Crystal	Symmetry	Method	Mean Bader basin volume V_Bader of Y [Å3]	Mean Bader basin volume V_Bader of Ir [Å3]	Mean Bader basin volume V_Bader of Al [Å3]
YIrAl	Pnma	DFT-r2SCAN	14.7	33.9	8.7